Calculated properties

We ran rVV10 on MoCu2Se4 (I-42m) and found that its E_form is -0.30 eV/atom.
When Zn6Cd4SeS3Te6 (Cm) is calculated with PBEsol, the E_form is -0.46 eV/atom.
We ran r²SCAN on RbCsO (R3m) (remark: doubtful: it relaxed to a cell whose proportions differ from the given one's by over 8%) and found that its E_form is -1.10 eV/atom.
We ran r²SCAN+D4 on double perovskite BiLuSr2O6 and found that its E_form is -2.73 eV/atom.
When Mg5Sb (Cmmm) is calculated with PBEsol+D3(BJ) (remark: doubtful: it includes the strain energy of another functional's geometry), the E_form is -0.12 eV/atom.
When Sn2CdI6 (C2/m) is calculated with rVV10, the E_form is -0.89 eV/atom.
When Sn6Si5C (Cm) is calculated with PET-OMat-S (machine-learned potential), the E_form is 0.31 eV/atom.
When Fe4MoV5 (P4/mmm) is calculated with MACE-MPA-0 (machine-learned potential), the E_form is -0.11 eV/atom.